According to RPBE, a regular Hf-O bond near the interface of orthorhombic Hf0.5Zr0.5O2(100) on amorphous SiO2 (0.2 Å into the orthorhombic Hf0.5Zr0.5O2 from interface 1, total charge 0, reaction: among the atoms of Hf-O + HF, a step that breaks Zr-O, Hf-O, Hf-O, Hf-O, Si-O and F-H and forms Zr-O, Hf-O, Hf-O, Si-F and O-H) (remark: one path at one site in one model; a more direct path may be much lower; an end point may not be fully relaxed; not checked against measurements) has an E_TS − E(site⁰) − E(HF, gas) of 1.37 eV.